Calculated properties

[r²SCAN] triclinic CaBiO(PO4) [P-1, triclinic]: high-frequency dielectric constant ε_∞ = 3.52, ionic part of the relative permittivity = 8.24, refractive index n = 1.87, double refraction = 0.101, normal-incidence reflectivity from ε_∞ = 0.093, optical polarizability = 12.2 Å³ per formula unit